Simulation summary

Ba2IrH5 (P4/nmm) | r2SCAN meta-GGA | net spin moment: 0.00 Bohr magnetons per atom
Cs2LiRh2ZnAs2Se2 (P-4m2) | r2SCAN meta-GGA | net spin moment: 0.00 Bohr magnetons per atom
hcp gold | r2SCAN meta-GGA | net spin moment: 0.00 Bohr magnetons per atom
In2PS (P4/mmm) | r2SCAN meta-GGA | net spin moment: 0.00 Bohr magnetons per atom